Relaxed structures from a DFT study of Cl on C's site next to Sc on Si's site in SiC (P63mc); 4H polytype

They can include metastable forms, forms that only their symmetry keeps from distorting, and reference structures, such as a clean host or a free molecule. Many lattices were held, and may come from another functional. Learned potentials proposed many of the starting structures, and made any amorphous part.

A supercell with the defect (47 C, 1 Cl, 1 Sc and 47 Si atoms, charge -2), relaxed in r2SCAN:
96
Lattice="9.2337 5.3311 0 -9.2337 5.3311 0 0 5.3311 10.0772" pbc="T T T"
Si 1.55 2.675 0.011
Si -6.111 5.327 0.015
Si -3.039 5.327 0.032
Si -0.044 5.329 0.04
Si -1.545 7.96 0
Si 4.57 8.02 0
Si 0.295 10.5 0.12
Si -1.537 3.333 0.249
C 1.54 2.666 1.897
C -6.147 5.332 1.903
C 3.082 5.331 1.886
C -3.112 5.361 1.919
C 0.038 5.358 1.921
C -4.63 8.005 1.874
C -1.533 7.991 1.893
C 1.556 8 1.881
C 4.622 7.999 1.897
C 0.028 10.644 1.923
C -1.538 2.627 1.951
C 6.16 5.326 2.046
Si 0.008 1.771 2.534
Si 4.618 4.444 2.534
Si -4.607 4.452 2.548
Si -1.54 4.462 2.461
Si 1.549 4.454 2.536
Si -6.15 7.108 2.528
Si -3.101 7.12 2.52
Si 0.023 7.116 2.528
Si 3.084 7.1 2.522
Si -1.544 9.768 2.549
Si 1.573 9.757 2.548
Si 6.157 7.091 2.555
C -1.534 4.412 4.37
C 1.54 4.436 4.414
C -6.16 7.103 4.417
C -3.114 7.14 4.382
C 0.033 7.127 4.392
C 3.081 7.102 4.414
C 6.153 7.117 4.442
C -4.634 9.772 4.428
C -1.518 9.761 4.428
C 1.552 9.765 4.426
C 4.632 9.777 4.428
C 0.01 12.426 4.42
Si -0.043 5.35 5.02
Si 3.068 5.328 5.042
Si -1.54 7.944 5.041
Si -7.695 7.997 5.041
Si -4.625 8.004 5.029
Si 1.545 7.988 5.038
Si 4.618 8.003 5.043
Si 7.7 8.005 5.018
Si -3.073 10.658 5.031
Si 0.004 10.651 5.046
Si 3.091 10.658 5.039
Si -3.003 5.375 5.057
Si -1.551 6.215 6.829
C 0.062 5.296 6.918
C -4.618 8.006 6.907
C 1.534 7.988 6.93
C 4.596 7.981 6.918
C -1.539 8.066 6.931
C -6.153 10.659 6.929
C -3.08 10.667 6.924
C 0.002 10.665 6.926
C 3.052 10.652 6.912
C -1.526 13.332 6.905
C 1.545 13.32 6.934
C 6.079 10.624 7
Si 0.008 14.216 7.547
Si 1.549 6.209 7.556
Si 6.141 8.833 7.556
Si -6.156 8.889 7.56
Si -3.082 8.892 7.554
Si -0.001 8.896 7.565
Si 3.074 8.886 7.555
Si -4.618 11.544 7.56
Si 1.527 11.546 7.564
Si -1.538 11.555 7.553
Si 4.553 11.571 7.554
Cl -1.269 6.361 9.365
C 6.155 8.654 9.382
C -3.144 8.887 9.431
C 0.066 8.908 9.44
C 3.077 8.888 9.448
C -1.524 11.553 9.433
C 4.372 11.682 9.374
C 1.599 6.225 9.469
C -6.181 8.92 9.456
C -4.618 11.525 9.454
C 1.485 11.549 9.459
C 0.009 14.186 9.456
Sc 6.024 10.625 10.014
Si 3.017 10.674 10.069
Si -4.622 13.289 10.062
Si 1.559 13.299 10.074

A supercell with the defect (47 C, 1 Cl, 1 Sc and 47 Si atoms, charge -2), relaxed in HSE06:
96
Lattice="9.2337 5.3311 0 -9.2337 5.3311 0 0 5.3311 10.0772" pbc="T T T"
Si 1.55 2.675 0.011
Si -6.11 5.328 0.014
Si -3.041 5.329 0.031
Si -0.043 5.33 0.04
Si -1.545 7.956 -0.001
Si 4.569 8.023 -0.001
Si 0.298 10.498 0.121
Si -1.538 3.337 0.252
C 1.54 2.666 1.898
C -6.148 5.331 1.903
C 3.082 5.33 1.886
C -3.112 5.36 1.919
C 0.037 5.358 1.922
C -4.63 8.005 1.873
C -1.533 7.991 1.893
C 1.555 8 1.881
C 4.622 7.999 1.897
C 0.029 10.643 1.924
C -1.538 2.628 1.954
C 6.159 5.326 2.043
Si 0.008 1.771 2.535
Si 4.617 4.443 2.536
Si -4.608 4.451 2.548
Si -1.54 4.462 2.464
Si 1.549 4.453 2.535
Si -6.15 7.108 2.528
Si -3.101 7.12 2.52
Si 0.023 7.116 2.528
Si 3.084 7.1 2.522
Si -1.544 9.768 2.549
Si 1.574 9.756 2.549
Si 6.157 7.092 2.557
C -1.535 4.412 4.372
C 1.54 4.435 4.413
C -6.16 7.102 4.417
C -3.114 7.139 4.384
C 0.032 7.127 4.394
C 3.081 7.102 4.414
C 6.152 7.116 4.443
C -4.635 9.772 4.428
C -1.518 9.762 4.427
C 1.552 9.765 4.427
C 4.631 9.776 4.427
C 0.011 12.426 4.421
Si -0.041 5.348 5.018
Si 3.068 5.328 5.042
Si -1.54 7.946 5.04
Si -7.695 7.997 5.041
Si -4.626 8.003 5.028
Si 1.545 7.988 5.039
Si 4.617 8.003 5.042
Si 7.7 8.005 5.018
Si -3.073 10.657 5.029
Si 0.004 10.651 5.046
Si 3.091 10.657 5.038
Si -3.006 5.374 5.056
Si -1.551 6.215 6.827
C 0.062 5.296 6.917
C -4.619 8.007 6.907
C 1.534 7.989 6.931
C 4.595 7.98 6.918
C -1.54 8.066 6.931
C -6.153 10.659 6.929
C -3.08 10.667 6.923
C 0.002 10.665 6.927
C 3.051 10.653 6.912
C -1.526 13.331 6.905
C 1.545 13.32 6.934
C 6.078 10.623 6.998
Si 0.007 14.215 7.547
Si 1.548 6.209 7.556
Si 6.141 8.832 7.553
Si -6.156 8.889 7.56
Si -3.083 8.893 7.554
Si -0.001 8.896 7.566
Si 3.074 8.886 7.556
Si -4.617 11.545 7.56
Si 1.527 11.546 7.565
Si -1.538 11.554 7.553
Si 4.551 11.572 7.552
Cl -1.26 6.363 9.365
C 6.155 8.656 9.382
C -3.145 8.889 9.431
C 0.066 8.909 9.441
C 3.078 8.889 9.449
C -1.523 11.551 9.432
C 4.374 11.682 9.374
C 1.6 6.225 9.47
C -6.183 8.922 9.457
C -4.617 11.526 9.454
C 1.486 11.55 9.459
C 0.01 14.185 9.456
Sc 6.029 10.626 10.01
Si 3.016 10.675 10.068
Si -4.622 13.288 10.061
Si 1.56 13.299 10.074

A supercell with the defect (47 C, 1 Cl, 1 Sc and 47 Si atoms, charge -2), relaxed in PBEsol:
96
Lattice="9.2337 5.3311 0 -9.2337 5.3311 0 0 5.3311 10.0772" pbc="T T T"
Si 1.55 2.675 0.015
Si -6.119 5.327 0.018
Si -3.065 5.343 0.021
Si -0.023 5.341 0.033
Si -1.545 7.959 0.004
Si 4.569 8.023 0.004
Si 0.326 10.476 0.136
Si -1.537 3.283 0.226
C -1.54 2.643 1.949
C 1.54 2.664 1.9
C -6.147 5.333 1.904
C 0.025 5.349 1.916
C 3.079 5.33 1.886
C -3.102 5.351 1.91
C -4.63 8.002 1.875
C -1.534 7.99 1.897
C 1.551 7.995 1.882
C 4.619 7.999 1.898
C 0.02 10.65 1.931
C 6.159 5.33 2.036
Si 0.007 1.771 2.536
Si 4.617 4.443 2.525
Si -4.61 4.45 2.543
Si -1.542 4.463 2.494
Si 1.549 4.452 2.532
Si -6.149 7.105 2.531
Si -3.1 7.117 2.518
Si 0.02 7.113 2.529
Si 3.08 7.097 2.522
Si -1.544 9.773 2.545
Si 1.57 9.757 2.542
Si 6.154 7.093 2.554
C -1.537 4.417 4.387
C 1.541 4.433 4.412
C -6.159 7.101 4.419
C -3.11 7.132 4.387
C 0.028 7.122 4.398
C 3.079 7.101 4.413
C 6.153 7.118 4.441
C -4.633 9.77 4.422
C -1.519 9.763 4.426
C 1.551 9.763 4.424
C 4.629 9.773 4.424
C 0.009 12.428 4.421
Si -0.028 5.345 5.021
Si 3.07 5.328 5.041
Si -7.694 7.995 5.043
Si -4.625 8.002 5.029
Si -1.54 7.956 5.036
Si 1.545 7.988 5.039
Si 4.615 8 5.042
Si 7.7 8.001 5.024
Si -3.075 10.658 5.027
Si 0.006 10.652 5.045
Si 3.087 10.658 5.038
Si -3.028 5.365 5.055
Si -1.551 6.215 6.848
C 0.061 5.296 6.918
C -4.616 8.008 6.909
C 1.533 7.991 6.931
C 4.594 7.983 6.917
C -1.539 8.066 6.93
C -6.154 10.659 6.928
C -3.081 10.67 6.922
C 0.002 10.667 6.927
C 3.054 10.652 6.911
C -1.526 13.329 6.909
C 1.547 13.321 6.935
C 6.08 10.623 6.989
Si 0.008 14.213 7.55
Si 1.548 6.211 7.558
Si 6.14 8.833 7.555
Si -6.155 8.89 7.561
Si -3.084 8.898 7.552
Si 0 8.901 7.564
Si 3.075 8.888 7.558
Si -4.62 11.548 7.556
Si 1.531 11.546 7.562
Si -1.539 11.551 7.556
Si 4.554 11.571 7.552
Cl -1.255 6.38 9.346
C 6.158 8.661 9.384
C -3.143 8.9 9.436
C 0.063 8.916 9.446
C 3.073 8.89 9.448
C -1.526 11.541 9.442
C 4.382 11.682 9.375
C 1.597 6.233 9.466
C -6.179 8.922 9.454
C -4.626 11.535 9.451
C 1.495 11.551 9.458
C 0.005 14.174 9.452
Sc 6.044 10.634 10.008
Si 3.028 10.669 10.073
Si -4.626 13.301 10.064
Si 1.562 13.304 10.076

A supercell with the defect (47 C, 1 Cl, 1 Sc and 47 Si atoms, charge -2), relaxed in RPBE:
96
Lattice="9.2337 5.3311 0 -9.2337 5.3311 0 0 5.3311 10.0772" pbc="T T T"
Si 1.551 2.676 0.014
Si -6.117 5.327 0.018
Si -3.057 5.337 0.024
Si -0.031 5.336 0.036
Si -1.545 7.958 0.003
Si 4.568 8.023 0.003
Si 0.32 10.482 0.132
Si -1.537 3.304 0.235
C -1.54 2.634 1.95
C 1.54 2.665 1.899
C -6.147 5.333 1.904
C 3.08 5.329 1.886
C -3.106 5.354 1.913
C 0.03 5.352 1.919
C -4.63 8.003 1.874
C -1.534 7.991 1.896
C 1.552 7.997 1.881
C 4.62 7.999 1.898
C 0.021 10.648 1.929
C 6.159 5.328 2.044
Si 0.007 1.771 2.536
Si 4.616 4.443 2.53
Si -4.609 4.451 2.546
Si -1.542 4.461 2.482
Si 1.549 4.452 2.534
Si -6.149 7.106 2.53
Si -3.101 7.118 2.518
Si 0.021 7.114 2.529
Si 3.081 7.098 2.522
Si -1.544 9.77 2.548
Si 1.571 9.757 2.542
Si 6.154 7.092 2.557
C -1.537 4.414 4.379
C 1.539 4.434 4.413
C -6.16 7.102 4.418
C -3.113 7.135 4.385
C 0.03 7.125 4.396
C 3.08 7.101 4.413
C 6.152 7.117 4.443
C -4.635 9.771 4.425
C -1.518 9.761 4.428
C 1.551 9.764 4.424
C 4.632 9.775 4.427
C 0.009 12.427 4.421
Si -0.034 5.346 5.02
Si 3.069 5.328 5.041
Si -7.695 7.996 5.043
Si -4.626 8.003 5.028
Si -1.54 7.951 5.039
Si 1.545 7.988 5.039
Si 4.616 8.001 5.042
Si 7.7 8.002 5.021
Si -3.075 10.658 5.027
Si 0.006 10.651 5.046
Si 3.089 10.658 5.037
Si -3.018 5.369 5.057
Si -1.55 6.214 6.84
C 0.063 5.295 6.919
C -4.617 8.007 6.907
C 1.534 7.99 6.93
C 4.594 7.982 6.918
C -1.539 8.067 6.932
C -6.153 10.659 6.928
C -3.081 10.669 6.922
C 0.002 10.667 6.927
C 3.053 10.652 6.911
C -1.526 13.33 6.907
C 1.547 13.32 6.935
C 6.079 10.623 6.996
Si 0.008 14.213 7.548
Si 1.549 6.21 7.557
Si 6.14 8.832 7.554
Si -6.155 8.889 7.561
Si -3.084 8.897 7.552
Si 0 8.9 7.564
Si 3.075 8.888 7.557
Si -4.619 11.547 7.557
Si 1.53 11.546 7.563
Si -1.539 11.553 7.554
Si 4.553 11.571 7.552
Cl -1.255 6.377 9.349
C 6.157 8.658 9.383
C -3.145 8.893 9.433
C 0.066 8.913 9.443
C 3.076 8.89 9.448
C -1.526 11.544 9.438
C 4.377 11.684 9.374
C 1.6 6.233 9.466
C -6.181 8.922 9.454
C -4.622 11.531 9.452
C 1.491 11.55 9.458
C 0.004 14.177 9.452
Sc 6.037 10.632 10.013
Si 3.023 10.671 10.072
Si -4.625 13.296 10.063
Si 1.56 13.304 10.075
